Simulation summary

[GGA-PBEsol] monoclinic CaBa2SiO in C2/m: Hill-averaged shear modulus GH = 25.86 GPa, Young's modulus (Voigt–Reuss–Hill average) = 64.90 GPa, max. Γ phonon freq. (computed cell) = 326.4 cm-1, mixing enthalpy with respect to Imma Ca3SiO and Imma Ba3SiO = 61.56 meV per atom, ν (Hill average) = 0.255, isotropic aggregate VP = 4.192 km/s
[SevenNet-0 (machine-learned potential)] tetragonal BaZn2GeAl in I4mm (remark: doubtful: it relaxed to a cell whose proportions differ from the given one's by over 8%): Hill-averaged shear modulus GH = 12.95 GPa, Young's modulus (Voigt–Reuss–Hill average) = 35.28 GPa, C11 = 59.90 GPa, C12 = 26.53 GPa, C13 = 36.94 GPa, C33 = 69.12 GPa
[MACE-MPA-0 (machine-learned potential)] tetragonal MnRb2Cl5Br in I4mm: Hill-averaged shear modulus GH = 7.27 GPa, Young's modulus (Voigt–Reuss–Hill average) = 18.23 GPa, C11 = 23.44 GPa, C12 = 7.44 GPa, C13 = 7.79 GPa, C33 = 18.92 GPa
[HSE03] rhombohedral OsFrF6 in R-3m: Hill-averaged shear modulus GH = 4.91 GPa, Young's modulus (Voigt–Reuss–Hill average) = 12.85 GPa, C11 = 21.21 GPa, C12 = 8.77 GPa, C13 = 5.14 GPa, C33 = 20.34 GPa
[MACE-MPA-0 (machine-learned potential)] tetragonal AuAg2Y2Ca in I4mm: Hill-averaged shear modulus GH = 25.57 GPa, Young's modulus (Voigt–Reuss–Hill average) = 65.67 GPa, C11 = 89.67 GPa, C12 = 30.06 GPa, C13 = 33.57 GPa, C33 = 82.46 GPa
[PET-MAD-S 1.6 (machine-learned potential)] Be2Nb in P6/mmm: Hill-averaged shear modulus GH = 105.4 GPa, Young's modulus (Voigt–Reuss–Hill average) = 255.2 GPa, C11 = 293.4 GPa, C12 = 36.40 GPa, C13 = 117.9 GPa, C33 = 192.9 GPa
[GGA-PBEsol] trigonal ZnHg3S3Se in P3m1: Hill-averaged shear modulus GH = 16.82 GPa, Young's modulus (Voigt–Reuss–Hill average) = 46.10 GPa, C11 = 77.47 GPa, C12 = 47.65 GPa, C13 = 44.89 GPa, C33 = 108.6 GPa
[GFN1-xTB (tight binding)] rhombohedral Al2Ga2BP5 in R3m: Hill-averaged shear modulus GH = 39.59 GPa, Young's modulus (Voigt–Reuss–Hill average) = 102.1 GPa, C11 = 132.8 GPa, C12 = 59.64 GPa, C13 = 43.99 GPa, C33 = 167.1 GPa
[PET-OMAD-S (machine-learned potential)] cubic RhMoTaTi in F-43m: Hill-averaged shear modulus GH = 93.86 GPa, Young's modulus (Voigt–Reuss–Hill average) = 244.6 GPa, C11 = 355.0 GPa, C12 = 133.1 GPa, C44 = 83.91 GPa, ν (Hill average) = 0.303
[GGA-PBEsol] tetragonal ZnNa2O2 in I4/mmm: Hill-averaged shear modulus GH = 22.84 GPa, Young's modulus (Voigt–Reuss–Hill average) = 59.26 GPa, C11 = 77.57 GPa, C12 = 21.56 GPa, C13 = 23.94 GPa
[GGA-PBEsol] hexagonal GaIn2LuO6 in P-6m2: Hill-averaged shear modulus GH = 56.14 GPa, Young's modulus (Voigt–Reuss–Hill average) = 151.1 GPa, C11 = 245.9 GPa, C12 = 163.0 GPa, C13 = 105.2 GPa
[SevenNet-0 (machine-learned potential)] monoclinic Ta3LiO8 in Cm: Hill-averaged shear modulus GH = 45.87 GPa, Young's modulus (Voigt–Reuss–Hill average) = 120.7 GPa, max. Γ phonon freq. (computed cell) = 916.0 cm-1, ν (Hill average) = 0.315, isotropic aggregate VP = 4.996 km/s, polycrystalline shear wave velocity = 2.596 km/s
[PET-OMAD-S (machine-learned potential)] arsenopyrite iron arsenide sulfide: Hill-averaged shear modulus GH = 111.2 GPa, Young's modulus (Voigt–Reuss–Hill average) = 267.3 GPa, ν (Hill average) = 0.201, isotropic aggregate VP = 6.775 km/s, polycrystalline shear wave velocity = 4.143 km/s, θD from elastic constants = 566.4 K
[PET-MAD-S 1.6 (machine-learned potential)] NbP4 in C2/c: Hill-averaged shear modulus GH = 75.70 GPa, Young's modulus (Voigt–Reuss–Hill average) = 188.2 GPa, ν (Hill average) = 0.243, isotropic aggregate VP = 7.357 km/s, polycrystalline shear wave velocity = 4.285 km/s, θD from elastic constants = 545.5 K
[PET-OMAD-S+D3(BJ) (machine-learned potential)] NaPt2Te3 in R-3m (remark: doubtful: it relaxed to a cell whose proportions differ from the given one's by over 8%): Hill-averaged shear modulus GH = 9.90 GPa, Young's modulus (Voigt–Reuss–Hill average) = 27.87 GPa, C11 = 79.65 GPa, C12 = 44.86 GPa, C13 = 39.90 GPa, C33 = 56.01 GPa
[PET-OMat-S+D3(BJ) (machine-learned potential)] orthorhombic Sb4Se3 in Pnma (remark: doubtful: it relaxed to a cell whose proportions differ from the given one's by over 8%): Hill-averaged shear modulus GH = 10.54 GPa, Young's modulus (Voigt–Reuss–Hill average) = 27.19 GPa, ν (Hill average) = 0.290
[GGA-PBEsol] orthorhombic Cd4SSe2Te in Amm2: Hill-averaged shear modulus GH = 15.27 GPa, Young's modulus (Voigt–Reuss–Hill average) = 41.59 GPa, ν (Hill average) = 0.362, isotropic aggregate VP = 3.562 km/s, polycrystalline shear wave velocity = 1.658 km/s, θD from elastic constants = 181.6 K
[PET-OMat-S (machine-learned potential)] orthorhombic InCu2Sr2 in Immm: Hill-averaged shear modulus GH = 17.24 GPa, Young's modulus (Voigt–Reuss–Hill average) = 44.46 GPa, ν (Hill average) = 0.290, isotropic aggregate VP = 3.306 km/s, polycrystalline shear wave velocity = 1.799 km/s, θD from elastic constants = 201.7 K
[MACE-MPA-0 (machine-learned potential)] ScAu2Zn in P4/mmm: Hill-averaged shear modulus GH = 28.91 GPa, Young's modulus (Voigt–Reuss–Hill average) = 78.84 GPa, C11 = 125.4 GPa, C12 = 87.19 GPa, C13 = 85.35 GPa, C33 = 105.5 GPa
[MACE-MPA-0 (machine-learned potential)] tetragonal AlIn2Ti3 in P4/mmm: Hill-averaged shear modulus GH = 60.14 GPa, Young's modulus (Voigt–Reuss–Hill average) = 151.5 GPa, C11 = 185.9 GPa, C12 = 45.08 GPa, C13 = 82.54 GPa, C33 = 152.0 GPa
[SevenNet-l3i5 (machine-learned potential)] monoclinic GaInMg2Li2O6 in C2: Hill-averaged shear modulus GH = 82.46 GPa, Young's modulus (Voigt–Reuss–Hill average) = 205.1 GPa, max. Γ phonon freq. (computed cell) = 577.8 cm-1, mixing enthalpy with respect to Imm2 LiMgInO3 and Imm2 LiMgGaO3 = 6.818 meV per atom, ν (Hill average) = 0.244, isotropic aggregate VP = 7.115 km/s
[PET-OMat-S (machine-learned potential)] orthorhombic RuHf2N in Immm: Hill-averaged shear modulus GH = 52.28 GPa, Young's modulus (Voigt–Reuss–Hill average) = 141.0 GPa, ν (Hill average) = 0.348, isotropic aggregate VP = 4.247 km/s, polycrystalline shear wave velocity = 2.048 km/s, θD from elastic constants = 273.6 K
[PET-OMAD-S (machine-learned potential)] cubic AgY2Ga in Fm-3m: Hill-averaged shear modulus GH = 30.86 GPa, Young's modulus (Voigt–Reuss–Hill average) = 80.29 GPa, C11 = 94.10 GPa, C12 = 53.66 GPa, C44 = 40.97 GPa, ν (Hill average) = 0.301
[rVV10] triclinic TiHf2Se3S3 in P1: Hill-averaged shear modulus GH = 23.94 GPa, Young's modulus (Voigt–Reuss–Hill average) = 59.28 GPa, max. Γ phonon freq. (computed cell) = 303.9 cm-1, mixing enthalpy with respect to R-3 Hf2TiSe6 and R-3 Hf2TiS6 = 1.130 meV per atom, ν (Hill average) = 0.238
[PET-OMat-S (machine-learned potential)] ZnScAsSe in R3m: Hill-averaged shear modulus GH = 12.26 GPa, Young's modulus (Voigt–Reuss–Hill average) = 34.03 GPa, C11 = 65.62 GPa, C12 = 38.35 GPa, C13 = 40.32 GPa, C33 = 95.38 GPa
[GGA-PBEsol] trigonal Be2MgP2 in P-3m1: Hill-averaged shear modulus GH = 60.40 GPa, Young's modulus (Voigt–Reuss–Hill average) = 149.0 GPa, C11 = 201.6 GPa, C12 = 47.22 GPa, C13 = 39.56 GPa
[SevenNet-l3i5 (machine-learned potential)] tetragonal CuNi2Ta in I-4m2: Hill-averaged shear modulus GH = 45.75 GPa, Young's modulus (Voigt–Reuss–Hill average) = 127.1 GPa, C11 = 215.7 GPa, C12 = 188.3 GPa, C13 = 160.2 GPa, C33 = 280.2 GPa
[GGA-PBEsol] tetragonal GeSiS4 in I-4: Hill-averaged shear modulus GH = 16.71 GPa, Young's modulus (Voigt–Reuss–Hill average) = 40.72 GPa, C11 = 47.48 GPa, C12 = -2.35 GPa, C13 = 24.50 GPa
[GGA-PBEsol] orthorhombic AgZnAsO4 in Cmcm: Hill-averaged shear modulus GH = 25.24 GPa, Young's modulus (Voigt–Reuss–Hill average) = 70.30 GPa, ν (Hill average) = 0.393, isotropic aggregate VP = 4.808 km/s, polycrystalline shear wave velocity = 2.022 km/s
[PET-OMat-S (machine-learned potential)] orthorhombic Lu2S2Te in Immm: Hill-averaged shear modulus GH = 26.25 GPa, Young's modulus (Voigt–Reuss–Hill average) = 66.90 GPa, ν (Hill average) = 0.274, isotropic aggregate VP = 3.653 km/s, polycrystalline shear wave velocity = 2.037 km/s, θD from elastic constants = 221.2 K
[GGA-PBEsol] trigonal SnSi5 in P3m1: Hill-averaged shear modulus GH = 45.86 GPa, Young's modulus (Voigt–Reuss–Hill average) = 115.3 GPa, C11 = 140.9 GPa, C12 = 51.70 GPa, C13 = 39.97 GPa, C33 = 166.0 GPa
[PET-MAD-S 1.6 (machine-learned potential)] monoclinic ZrHf2SeS5 in Cm: Hill-averaged shear modulus GH = 33.63 GPa, Young's modulus (Voigt–Reuss–Hill average) = 82.97 GPa, max. Γ phonon freq. (computed cell) = 404.3 cm-1, mixing enthalpy with respect to Cm Hf2ZrS6 and Cm Hf2ZrSe6 = -1.448 meV per atom, ν (Hill average) = 0.234, isotropic aggregate VP = 4.208 km/s